DFT results

## spinel cadmium chromium sulfide, in the MnCr2S4 lattice
DFT (PBE) results
calculated band gap: 0.34 eV
experiment: unstrained CdCr2S4 (spinel, Fd-3m): optical gap 1.57 eV (optical measurements)

## HgSnS3 [R-3]
HSE03 results
calculated band gap: 1.19 eV